LDA gives MoCoSi (F-43m) (on the lattice of HfCoSi) a density of states within about 0.2 eV of the Fermi energy of 1.531 states/eV per atom, a mean Fermi velocity ⟨v_F⟩ of 1.622 10⁵ m/s and a maximum spin magnetic moment on a single atom of 0.240 μ_B.
PBE predicts that hcp ruthenium metal (P63/mmc, hexagonal) has a lowest optical-branch frequency at the BZ center (negative for an imaginary mode) of 188.2 1/cm.
PBE gives monoclinic ordered NbAs0.25P0.75 (C2, monoclinic) (uniaxially strained by +1.2% along [010]) an a of 4.764 Å, a b of 11.64 Å, a cell length c of 4.764 Å, a mass density of 6.780 g/cc, a mean NN distance of 2.554 Å and a shortest center-to-vertex distance in the P coordination polyhedron of 2.540 Å.
MACE-MPA-0 (machine-learned potential) predicts that cubic Cs2LiBiBr6 (Fm-3m, cubic) has a volume of 36.7 A^3/atom.
PBE gives rhombohedral NiAg (R-3m, rhombohedral) (using the NiCu cell parameters) a mean NN distance of 2.515 Å and an Ag-site bond length averaged over the 12 nearest neighbours of 2.521 Å.
SevenNet-0 (machine-learned potential) gives rhombohedral HfTaCSi (R3m, rhombohedral) a G_VRH of 69.34 GPa, a polycrystalline Young's modulus (Hill) of 183.6 GPa, an elastic stiffness c11 of 259.5 GPa, an elastic stiffness c12 of 108.6 GPa, an elastic stiffness c13 of 144.3 GPa and an elastic stiffness c33 of 253.7 GPa.
PET-OMAD-S (machine-learned potential) gives monoclinic PbBi (C2/m, monoclinic) ((001) biaxial strain, ε = +0.8%) (remark: doubtful: it relaxed to a cell whose proportions differ from the given one's by over 8%) an E_strained − E_unstrained of 0.731 meV atom⁻¹ and an avg. in-plane stress (+ = tension) of 0.438 GPa.
HSE03 predicts that rhombohedral In2AlN3 (R3, rhombohedral) has a calculated E_g^dir of 1.394 eV.